First-principles data

formula; space group; case; functional; result
monoclinic TiWO4; P21; (001)-oriented surface, t_film = 5.1 Å; r²SCAN; "mean distance to the nearest neighbour 1.869 Å; distance between the film's outermost nuclei 6.241 Å; shortest distance between two atoms 1.686 Å"
tetragonal MoWTa; I4mm; (110)-oriented surface, t_film = 13.5 Å; r²SCAN; surface energy 3.17 J/m2